Crystal  Space group  Case  Method  Remark  Result
monoclinic InGa2Se2S  No. 8  2D sheet, 1 monolayer  PET-OMAD-S+D3(BJ) (machine-learned potential)  -  cleavage energy 0.5 J/m²
NbHf2S2Te4  P3m1  Sb substituting for S (next to 3 Hf), 1 in 8  DFT (LDA)  doubtful: it includes the strain energy of another functional's geometry  substitution energy 2.8 eV